r2SCAN + SOC + Boltzmann transport with a constant mean free path predicts that t-platinum dibismuthide (r2SCAN-optimized geometry) (remark: the same calculation in r2SCAN missed its lab check; without dispersion, so weakly bound layers or chains may lie too far apart) has an effective carrier density derived from the magnitude of the averaged Hall coefficient at 295 K of 0.639 ×10²² cm⁻³ and a Hall mobility per nanometre of carrier mean free path (T = 295 K) of 2.32 cm² V⁻¹ s⁻¹.
r2SCAN + SOC + Boltzmann transport with a constant mean free path predicts that La$_{3}$Sn$_{4}$ (space group No. 63) (structure optimized with r2SCAN, axes chosen so that c > b > a) (remark: the same calculation in r2SCAN missed its lab check) has an effective carrier density derived from the magnitude of the averaged Hall coefficient at 295 K of 0.626 ×10²² cm⁻³ and a Hall mobility per nanometre of carrier mean free path (T = 295 K) of 2.52 cm² V⁻¹ s⁻¹.
r2SCAN + Boltzmann transport with a constant mean free path gives ZrCo$_{2}$Si$_{2}$ (space group No. 139) (r2SCAN-optimized geometry) (remark: this method missed its lab check; the bands' parts of the mean Hall coefficient nearly cancel, so unequal scattering could change even its sign) an effective carrier density derived from the magnitude of the averaged Hall coefficient at 295 K of 24.8 ×10²² cm⁻³ and a Hall mobility per nanometre of carrier mean free path (T = 295 K) of 0.196 cm² V⁻¹ s⁻¹.
r2SCAN + SOC + Boltzmann transport with a constant mean free path gives Sr$_{3}$Hg$_{2}$ (space group No. 127) (r2SCAN-optimized geometry) (remark: the same calculation in r2SCAN missed its lab check; a lower, magnetic state may exist; the mean Hall coefficient's sign depends on the scattering that is assumed) an effective carrier density derived from the magnitude of the averaged Hall coefficient at 295 K of 3.77 ×10²² cm⁻³ and a Hall mobility per nanometre of carrier mean free path (T = 295 K) of 0.499 cm² V⁻¹ s⁻¹.
r2SCAN + SOC + Boltzmann transport with a constant mean free path predicts that Sr$_{2}$Au$_{6}$Ga$_{3}$ (space group No. 167) (r2SCAN-optimized geometry) (remark: the same calculation in r2SCAN missed its lab check) has an effective carrier density derived from the magnitude of the averaged Hall coefficient at 295 K of 0.686 ×10²² cm⁻³ and a Hall mobility per nanometre of carrier mean free path (T = 295 K) of 3.08 cm² V⁻¹ s⁻¹.
r2SCAN + SOC + Boltzmann transport with a constant mean free path gives Ni$_{3}$Sn$_{4}$ (space group No. 12) (structure optimized with r2SCAN, axes chosen so that a > c > b) (remark: the same calculation in r2SCAN missed its lab check; so anisotropic that a polycrystal's value can lie far from the mean) an effective carrier density derived from the magnitude of the averaged Hall coefficient at 295 K of 1.80 ×10²² cm⁻³ and a Hall mobility per nanometre of carrier mean free path (T = 295 K) of 2.41 cm² V⁻¹ s⁻¹.
HSE06 + Boltzmann transport with a constant mean free path gives Na3Hg2 (space group P42/mnm) (r2SCAN structure) (remark: the same calculation in r2SCAN missed its lab check; so anisotropic that a polycrystal's value can lie far from the mean) an effective carrier density derived from the magnitude of the averaged Hall coefficient at 295 K of 1.31 ×10²² cm⁻³ and a Hall mobility per nanometre of carrier mean free path (T = 295 K) of 1.80 cm² V⁻¹ s⁻¹.
r2SCAN + Boltzmann transport with a constant mean free path gives ZrNi$_{2}$Al$_{5}$ (space group No. 139) (r2SCAN-optimized geometry) (remark: this method missed its lab check; so anisotropic that a polycrystal's value can lie far from the mean) an effective carrier density derived from the magnitude of the averaged Hall coefficient at 295 K of 2.41 ×10²² cm⁻³ and a Hall mobility per nanometre of carrier mean free path (T = 295 K) of 1.55 cm² V⁻¹ s⁻¹.
r2SCAN + SOC + Boltzmann transport with a constant mean free path gives BaSn$_{5}$ (space group No. 191) (r2SCAN-optimized geometry) (remark: the same calculation in r2SCAN missed its lab check; so anisotropic that a polycrystal's value can lie far from the mean) an effective carrier density derived from the magnitude of the averaged Hall coefficient at 295 K of 2.91 ×10²² cm⁻³ and a Hall mobility per nanometre of carrier mean free path (T = 295 K) of 1.55 cm² V⁻¹ s⁻¹.
LAK + Boltzmann transport with a constant mean free path gives LaNiSi (space group No. 109) (r2SCAN-optimized geometry) (remark: the same calculation in r2SCAN missed its lab check) an effective carrier density derived from the magnitude of the averaged Hall coefficient at 295 K of 3.31 ×10²² cm⁻³ and a Hall mobility per nanometre of carrier mean free path (T = 295 K) of 0.926 cm² V⁻¹ s⁻¹.
LAK + Boltzmann transport with a constant mean free path predicts that Ta2AlC MAX phase (space group P63/mmc) (r2SCAN structure) (remark: the same calculation in r2SCAN missed its lab check; so anisotropic that a polycrystal's value can lie far from the mean) has an effective carrier density derived from the magnitude of the averaged Hall coefficient at 295 K of 1.79 ×10²² cm⁻³ and a Hall mobility per nanometre of carrier mean free path (T = 295 K) of 2.47 cm² V⁻¹ s⁻¹.
r2SCAN + Boltzmann transport with a constant mean free path predicts that SrRu4Sb12 (space group Im-3) (r2SCAN structure) (remark: this method missed its lab check; may not be converged; the bands' parts of the mean Hall coefficient nearly cancel, so unequal scattering could change even its sign) has an effective carrier density derived from the magnitude of the averaged Hall coefficient at 295 K of 0.653 ×10²² cm⁻³ and a Hall mobility per nanometre of carrier mean free path (T = 295 K) of 1.79 cm² V⁻¹ s⁻¹.